ωB97M-V/C-PCM//B3LYP-D4 run on Ga–As bond cleavage in Ga(OH)2(H2O)-AsH2 (a cluster model of GaAs) by HF in aqueous solution, extra explicit H2O: 6, etchant: 1 mol/L, path: alternative to lowest found, mechanism: metal binds incoming group first (remark: this method missed its lab check; the metal has fewer neighbors than in many solids, so may react far more easily than its film; the metal may hold too few waters; ωB97M-V's barriers on metals are below measured ones) finished: Gibbs free energy of activation ΔG‡ at 25 °C for the greatest climb from the reactants or any previously reached minimum = 107.9 kJ/mol
harmonic transition-state theory on r²SCAN+rVV10//rev-vdW-DF2 run on reaction Rh(MeCp)(chd)* → Rh(cyclo[CH2CHCHCHCHCH])(MeCp)* + H* on Rh(111) precovered with 10.2 H per nm², 1.57 nm² cell, chd: 1,3-cyclohexadiene (remark: the same calculation in rev-vdW-DF2 missed its lab check on clean surfaces' barriers; the slab's lower magnetic state isn't used; may be too fast, as any rise to the separated fragments isn't counted) finished: 200 °C forward rate constant, log10(k/s⁻¹) = 5.6, 300 °C forward rate constant, log10(k/s⁻¹) = 6.8, 400 °C forward rate constant, log10(k/s⁻¹) = 7.7
rev-vdW-DF2 run on OH adsorbed on Si-terminated Mo3Si(110) precovered with 14.8 Si per nm², 1.35 nm² cell (remark: the layer has a lower arrangement that the search missed) finished: net Bader charge of the adsorbate = -0.80 e, adsorption-induced work function change = -0.22 eV, top harmonic vibrational frequency of the adsorbed species = 3705 cm^-1
HSE06 ΔSCF run on Si0.5Ge0.5 grown pseudomorphically on Si(001), Ge atom (bonded to 3 Si at 2.41 to 2.46 Å; 3.5 Å from the defect's centre; 0.5 Å into the Si0.5Ge0.5 from the interface) at a Si vacancy (charge -2; 2.0 Å into the Si from the interface) in a stack (remark: atoms' shifts narrowly missed their lab check; one small model of the interface) finished: ΔEB(Ge 2p) with respect to the mean EB inside the Si0.5Ge0.5 without the defect = -1.06 eV
DFT (LDA) run on (Zn, Zr) co-doped layered hexagonal AlN with 16.7% Zn and 16.7% Zr on the cation sites, layers held flat, epitaxially strained to the (0001) plane of the wurtzite phase at +1% biaxial strain, single Al32Zn8Zr8N48 SQS (remark: not checked against measurements) finished: lattice parameter a = 3.232 Å, lattice constant c = 4.521 Å
RPBE ΔSCF on r²SCAN+rVV10 geometries run on Cu(111) (clean surface), Cl atom (in Cl4Ta; bonded to Ta) of the adsorbed product of the step TaCl5 → TaCl4* + Cl*, θ = 1.14 nm⁻² (remark: its lab check passed, but had no case like this; the product may have lower forms) finished: Cl 2p3/2 core-level binding energy relative to EF (calibrated against one experimental peak) = 198.70 eV
RPBE run on missing O atom near the interface of a GeO2 film on Ge(001), 2.1 Å into the amorphous GeO2 from interface 1, total charge 0, reaction: Ge-Ge + HF → Ge-F + H-Ge (remark: one path at one site in one model; not checked against measurements) finished: ETS − EFS = 1.49 eV
HSE06 ΔSCF on r²SCAN+rVV10 geometries run on am-InGaZnO4 with a surface OH concentration of 6.9 per nm², C atom (bonded to 2 H, N and C; C-N 1.50 Å, C-C 1.52 Å; one of 2 alike) of intact adsorbed SiH2(NEt2)2, θ = 0.43 nm⁻² (remark: not checked against measurements; one small patch, and a learned potential made the glass; the surface is metastable, as it has a lower form; at best metastable, as a reacted form is lower; a bond of the surface opens) finished: ΔEB(C 1s) relative to gas-phase bis(diethylamino)silane (C bonded to 2 H, N and C) = -0.81 eV
DFT-r2SCAN run on Si on As's site with added H near the interface of Al2O3 on As-terminated In0.5Ga0.5As(001), depth 3.8 Å in the In0.5Ga0.5As, upper As-terminated (001) face against Al2O3, interface 1 (remark: one site in one model; one charge is only metastable; the passivant doesn't stay bonded at the defect; its depth differs with its charge; the same calculation in HSE06 missed its lab check) finished: ε(0/-1) − E_VBM, In0.5Ga0.5As = 1.29 eV, ε(0/-2) − E_VBM, In0.5Ga0.5As = 0.86 eV, ε(-1/-2) − E_VBM, In0.5Ga0.5As = 0.43 eV
r²SCAN+rVV10 run on amorphous Al2O3 surface model (OH coverage = 7.2 nm⁻²), gain peak (mostly the O-H stretch of OH bonded to Al and Hf) in the infrared difference spectrum (after less before, reacting groups only, field normal to the surface, 20 cm-1 line width) of the step O-H* + HfCl4 → O-HfCl3* + HCl, lateral cell size 1.1 nm² (remark: such values missed their lab check in r2SCAN+rVV10; one small patch, and a learned potential made the glass; other bonds also changed, which the equation doesn't show; the product may have lower forms) finished: harmonic normal-mode frequency = 3828 cm^-1
DFT (LDA) run on layered hexagonal (held flat) Al0.67Sc0.33N with As on 8.33% of the anion sites, σ = 0, single SQS configuration, Al32Sc16N44As4 (remark: not checked against measurements) finished: relative energy with respect to the wurtzite phase = 156.2 meV per formula unit
DD-PBE0 on HSE06 geometries run on diamond-cubic Ge (Fd-3m), Cr on Ge's site, at the measured lattice, charge -1, spin 3/2, about C3v symmetry, nucleus: Cr with 4 Ge at 2.45 to 2.46 Å, part of the defect and with the most spin (remark: not checked against measurements; may be spin-contaminated; sensitive to the k-mesh; rough, as it's sensitive to the k-mesh) finished: eQV_zz/h at the ⁵³Cr nucleus = 24.1 MHz
DFT-HSE06 run on H_i close to the Ge(001)–SiO2 boundary, d = 4.2 Å into Ge from interface 2, 2-fold Ge coordination for q = +1, 1-fold for q = -1 (remark: one site in one model; this method missed its lab check) finished: isotropic Ge-73 hyperfine coupling constant of the atom with the largest spin density, charge state 0 = -74.8 MHz
PBE0-D3(BJ)/SMD//B3LYP-D4 run on reaction of H3O⁺(aq) with the HfO2 model cluster HfF3-OHf(OH)3 that hydrolyzes the Hf–O bond, 3 more waters included explicitly, 1 mol dm⁻³ etchant, proceeds by hydrolysis (remark: this method missed its lab check; the change with temperature is unreliable; the metal has fewer neighbors than in many solids, so may react far more easily than its film; the metal may hold too few waters; ωB97M-V's barriers on metals are below measured ones; forms with a further bridge, which can be much lower, were left out) finished: base-10 logarithm of the per-bond Eyring rate in s⁻¹ at 80 °C and an etchant concentration of 1 mol L⁻¹ = 3.2, base-10 logarithm of the per-bond Eyring rate in s⁻¹ at 160 °C and an etchant concentration of 1 mol L⁻¹ = 5.0
transition-state theory with Eckart tunneling on ωB97M-V//ωB97X-D3(BJ) run on gas-phase reaction Hf(MeCp)2(CH3)2 + Si(OH)2(OSiH3)2 → Hf(OSi(OH)(OSiH3)2)(MeCp)2(CH3) + CH4, second reactant: a molecular model of a geminal silanol; surface modeled: silica (remark: not checked against measurements; overstated, as the saddle lies below the reactants) finished: log10 rate constant (cm3 molecule-1 s-1, 100 °C, high-P limit) = -18.5, log10 rate constant (cm3 molecule-1 s-1, 200 °C, high-P limit) = -18.5, log10 rate constant (cm3 molecule-1 s-1, 300 °C, high-P limit) = -18.5, log10 rate constant (cm3 molecule-1 s-1, 400 °C, high-P limit) = -18.5
DFT-r2SCAN run on amorphous Ga-Zn oxide (Ga:Zn = 1:1), Zn atom (bonded to 4 O; 2.98 Å from the defect) at interstitial H (charge -1; as H on metal; nearest metals Ga at 1.6 Å, Zn at 2.1 Å, Ga at 2.9 Å, Zn at 3.0 Å and Zn at 3.3 Å) (remark: such values missed their lab check; a learned potential made the glass; usually not the lowest form at this charge) finished: QCC C_Q for Zn-67 = 16.5 MHz, asymmetry ηQ of the quadrupole coupling tensor = 0.11